Simulation summary

| crystal | functional | remark | result |
|---|---|---|---|
| CHC(CF3)O* dissociation into CF3CO* and CH* on Ir(211) | harmonic transition-state theory on r²SCAN+rVV10//rev-vdW-DF2 | the same calculation in rev-vdW-DF2 missed its lab check on barriers | log10 of the forward rate constant in s⁻¹ (200 °C) 4.3; log10 of the forward rate constant in s⁻¹ (300 °C) 5.8; log10 of the forward rate constant in s⁻¹ (400 °C) 6.9; log10 of the backward rate constant in s⁻¹ (300 °C, per site at unit coverages) -0.5 |
| the reaction CH2N* → CH2* + N* on Rh(111) | harmonic transition-state theory on rev-vdW-DF2 | this method missed its lab check on barriers | log10 of the forward rate constant in s⁻¹ (200 °C) -2.1; log10 of the forward rate constant in s⁻¹ (300 °C) 0.6; log10 of the forward rate constant in s⁻¹ (400 °C) 2.6; log10 of the backward rate constant in s⁻¹ (300 °C, per site at unit coverages) -0.5 |
| cyclo[BBB](ad) → BBB(ad) isomerization at the Ru(10-15) surface | harmonic transition-state theory on RPBE//rev-vdW-DF2 | - | log10 of the forward rate constant in s⁻¹ (200 °C) 10.7; log10 of the forward rate constant in s⁻¹ (300 °C) 11.2; log10 of the forward rate constant in s⁻¹ (400 °C) 11.5; log10 of the backward rate constant in s⁻¹ (300 °C) 4.1 |
| the reaction MoCp(NO)* → Mo(NO)* + (Cp)* on Mo(321) | harmonic transition-state theory on rev-vdW-DF2 | this method missed its lab check on barriers; DFT didn't follow the whole path | log10 of the forward rate constant in s⁻¹ (200 °C) 2.9; log10 of the forward rate constant in s⁻¹ (300 °C) 4.8; log10 of the forward rate constant in s⁻¹ (400 °C) 6.2 |